| crystal | method | energy of formation [eV/atom] | lab value |
|---|---|---|---|
| post-perovskite Ga<sub>2</sub>O<sub>3</sub> | SevenNet-l3i5 (machine-learned potential) | -1.57 | Ga2O3 (C2/m): formation enthalpy = -255.8 kcal/mol (298 K, combustion) |